Calculated properties

r²SCAN predicts that orthorhombic Cs2SiP2 in Ibam, #72 has an E_f of -0.63 eV/atom.
HSE06 gives Mo2PdIr5 in Amm2 an E_f of -0.27 eV/atom.
r2SCAN-L predicts that cubic ZrAgZn2 intermetallic in Fm-3m, #225 (remark: doubtful: it includes the strain energy of another functional's geometry) has an E_f of -0.15 eV/atom.
AM05 gives tetragonal WPd3In2 intermetallic in P4/mmm, #123 an E_f of -0.22 eV/atom.
r2SCAN-L predicts that orthorhombic Mo2WRh5 intermetallic in Amm2, #38 has an E_f of -0.19 eV/atom.
SOGGA11 gives tetragonal yttrium scandium gallium nitride YSc2Ga2N5 in I4/mmm, #139 an E_f of -0.90 eV/atom.
AM05 gives orthorhombic WAu5 intermetallic in Cmmm, #65 (remark: doubtful: it includes the strain energy of another functional's geometry) an E_f of 0.37 eV/atom.
revTPSS predicts that Ga2AlAs3 in Cmc21 (remark: doubtful: it includes the strain energy of another functional's geometry) has an E_f of -0.35 eV/atom.
PET-OMat-S (machine-learned potential) predicts that orthorhombic Ba2Zn intermetallic in Amm2, #38 (remark: doubtful: it relaxed to a cell whose proportions differ from the given one's by over 8%) has an E_f of -0.05 eV/atom.
AM05 predicts that rhombohedral BaZnInSn intermetallic in R3m, #160 has an E_f of -0.31 eV/atom.
LDA gives trigonal CoCuIn3 intermetallic in P3m1, #156 (remark: doubtful: it includes the strain energy of another functional's geometry) an E_f of -0.05 eV/atom.
r2SCAN+D3(BJ) gives Si3GeN4O2 in P1 (remark: doubtful: it includes the strain energy of another functional's geometry) an E_f of -1.57 eV/atom.
r2SCAN+D3(BJ) predicts that ScAlCl6 in C2 has an E_f of -2.16 eV/atom.
MACE-MPA-0 (machine-learned potential) gives Nb5Cu in P4/mmm an E_f of 0.04 eV/atom.
LAK predicts that Pt3Si2 in Cmcm (remark: doubtful: it includes the strain energy of another functional's geometry) has an E_f of -0.59 eV/atom.
PBEsol predicts that trigonal CaLaPtCu intermetallic in P3m1, #156 has an E_f of -0.54 eV/atom.
rev-vdW-DF2 gives D1a Ni4W (remark: doubtful: it includes the strain energy of another functional's geometry) an E_f of -0.12 eV/atom.
r²SCAN gives Ti3Ta in Cmcm an E_f of 0.06 eV/atom.
PET-OMat-S (machine-learned potential) gives tetragonal scandium titanium tin nitride Sc2TiSnN in P4/mmm, #123 an E_f of -1.09 eV/atom.
LDA+SOC gives orthorhombic ordered Mg0.5Hg0.5Se in Pmn21, #31 an E_f of -0.72 eV/atom.
SCAN gives cubic MgScNiCu intermetallic in F-43m, #216 an E_f of -0.31 eV/atom.
HSE06+D3(BJ) gives trigonal ScGeTe3 in P-31m, #162 an E_f of -0.79 eV/atom.
HSE06 gives tetragonal zirconium titanium tantalum silicide Zr3TiTa4Si4 in I4mm, #107 an E_f of -0.74 eV/atom.
SevenNet-l3i5 (machine-learned potential) predicts that tetragonal PrOF in P4/nmm, #129 has an E_f of -3.66 eV/atom.
SOGGA11 gives Zr3CN2 in Cm an E_f of -1.10 eV/atom.
SCAN gives AuSH in P-1 (remark: doubtful: it includes the strain energy of another functional's geometry) an E_f of -0.11 eV/atom.
r²SCAN gives ZrAuIn in P63mc an E_f of -0.55 eV/atom.
r²SCAN gives trigonal dipotassium sulfite (K2SO3) in P-3m1, #164 an E_f of -1.87 eV/atom. As measured, K2SO3 (P-3m1) has a formation enthalpy of -266.9 kcal/mol (298 K).
LAK predicts that trigonal tin oxide Sn2O in P-3m1, #164 (remark: doubtful: it relaxed to a cell whose proportions differ from the given one's by over 8%) has an E_f of -0.37 eV/atom.
r²SCAN gives monoclinic calcium tin lead telluride Ca2Sn3PbTe6 in C2, #5 an E_f of -0.83 eV/atom.
MS0 predicts that hexagonal Sc2ZrAl6 intermetallic in P6/mmm, #191 has an E_f of -0.50 eV/atom.
HSE06 predicts that orthorhombic hafnium iridium silicide Hf2IrSi2 in Immm, #71 has an E_f of -1.05 eV/atom.